{"formula": "N adatom on the mixed Al/Ni-terminated NiAl(110) surface", "case": "adsorbate density 10.0 N nm⁻² (7/cell), lowest-energy position of the weakest-bound atom, remaining adsorbates on the surface", "xc": "rev-vdW-DF2", "remark": "the layer reconstructs the surface, and other reconstructions may be lower; metastable, as a structure with a displaced host atom lies over 1 eV lower", "largest displacement of a host atom (in the cell, from all its N atoms together) [Å]": 2.20, "strain energy of the host lattice (in the cell, from all its N atoms together) [eV]": 6.30}
{"formula": "the reaction SiI3OCH3* → SiI2OCH3* + I* on Si-terminated NbSi2(10-12) precovered with 11.7 O per nm²", "case": "1.53 nm² cell", "xc": "harmonic transition-state theory on optB88-vdW//rev-vdW-DF2", "remark": "the same calculation in rev-vdW-DF2 missed its lab check on clean surfaces' barriers; the surface itself rearranges; the layer has a lower arrangement that the search missed; the layer rearranges into a higher form than its reference, and a lower one may exist; may include a further rebuilding of the surface", "log10 of the forward rate constant in s⁻¹ (200 °C)": 7.3, "log10 of the forward rate constant in s⁻¹ (300 °C)": 8.2, "log10 of the forward rate constant in s⁻¹ (400 °C)": 8.9}